Computed values

Compound  Case  Method  Remark  Harmonic normal-mode frequency [cm-1]
SiO2(101) (α-cristobalite, 4.9 single silanols/nm²)  band of the bend of OH bonded to Mo and Si (one mode per cell) at the reacting site after the step O-MoOCl3* + H → O-MoOCl2* + HCl (earlier: MoOCl4 binds at O-H and loses Cl as HCl), 1.6 nm² cell  rev-vdW-DF2  such values missed their lab check in r2SCAN+rVV10; the product may have lower forms  1082